Simulation summary

crystal, case, method, remark, "ΔrS(298 K, 1 bar) [J/(mol K)]", ZPE contribution to the enthalpy of reaction [kJ mol⁻¹]
formation of WCl5 and SiCl4 from WCl6 and SiCl3 via gas-phase abstraction, -, ωB97X-D3(BJ), -, 2.8, 2.0
RhF6 + SiH2Cl2 → RhClF5 + SiH2ClF (gas-phase ligand exchange), -, ωB97X-D3(BJ), -, 33.2, -2.7
gas-phase reaction CH3CH2OH + cyclo[NHSiH2NHSiH2] → CH3CH2OSiH2NHSiH2NH2, second reactant: a molecular model of a silazane ring of two Si; surface modeled: silicon nitride, ωB97X-D3(BJ), a structure keeps a stray imaginary mode, -142.5, 6.9
gas-phase reaction H2O + Si(NH2)4 → NH3 + Si(OH)(NH2)3, second reactant: a molecular model of an amino group; surface modeled: silicon nitride, ωB97X-D3(BJ), -, 21.1, 1.6
gas-phase addition pathway from MoO2F2 + SiH4 to MoO(SiH3)(OH)F2, -, ωB97X-D3(BJ), -, -118.8, 9.9
gas-phase reaction HF + cyclo[OSiH2OSiH2OSiH2OSiH2] → HOSiH2OSiH2OSiH2OSiH2F, second reactant: a molecular model of a siloxane ring of four Si; surface modeled: silica, ωB97X-D3(BJ), -, -109.7, 8.4
gas-phase protolysis Nb((CH3)3CN)(N(CH3)2)3 + HCOOH → Nb((CH3)3CN)(N(CH3)2)2(HCOO) + HN(CH3)2, -, ωB97X-D3(BJ), -, -0.6, 5.0
the gas-phase reaction Ru(C2H5)Cp(CO)2 + HOSiH2OSiH2OH → Ru(OSiH2OSiH2OH)Cp(CO)2 + C2H6, second reactant: a molecular model of a pair of neighbouring silanols; surface modeled: silica, ωB97X-D3(BJ), -, -53.8, 1.7
gas-phase silylation reaction SnCl2 + SiH4 → Sn(SiH3)Cl + HCl, -, ωB97X-D3(BJ), -, 15.4, -3.7
gas-phase abstraction Pt(MeCp)(CH3)3 + H → Pt(cyclo[C(CH2)CHCHCHCH])(CH3)3 + H2, -, ωB97X-D3(BJ), -, 12.0, -9.1
Ti(CH3)Cl3 + Si2H6 → TiHCl3 + CH3SiH2SiH3 (gas-phase ligand exchange), -, ωB97X-D3(BJ), -, 14.8, 2.3
gas-phase ligand exchange Ni(CH2CHCH2)Cp + AlH3 → NiH(CH2CHCH2) + AlH2Cp, -, ωB97X-D3(BJ), -, 41.1, 3.0
gas-phase silylation reaction HfCl4 + SiHCl3 → Hf(SiCl3)Cl3 + HCl, -, ωB97X-D3(BJ), -, -2.3, -7.3
gas-phase reaction CH3CH2OH + SiF(OSiH3)3 → HF + Si(OSiH3)3(OCH2CH3), second reactant: a molecular model of a fluoride; surface modeled: silica, ωB97X-D3(BJ), -, -27.3, -5.7
"H + B(CH3)3 → H2 + B(CH2)(CH3)2 (abstraction, gas phase)", -, ωB97X-D3(BJ), -, 24.0, -5.8
Nb(CH3)3Cl2 + BH3 → NbH(CH3)3Cl + BH2Cl (gas-phase ligand exchange), -, ωB97X-D3(BJ), -, 21.0, 1.9